Calculated properties

r²SCAN predicts that an In atom (bonded to 6 O; 3.83 Å from the defect) at an O vacancy (charge 0; the missing O was bonded to 2 In and 2 Zn; nearest metals In at 1.6 Å, In at 1.9 Å, Zn at 2.4 Å, Zn at 3.1 Å and Ga at 3.6 Å) in low-density a-InGaZnO$_4$ (ρ = 5.53 g/cm³) (remark: not checked against measurements; a learned potential made the glass; with the core hole its sign may differ) has an In 1s XPS binding energy shift (initial-state approximation) referenced to the mean of all In sites in the defect-free film of -0.37 eV and an In 1s binding energy shift in the initial-state approximation, relative to the same atom without the defect of -0.13 eV.